Simulation summary

1. α-SrUO4, (11-20) facet, 7.8 Å slab: r²SCAN+D3(BJ)-ATM specific surface energy 1.03 J m-2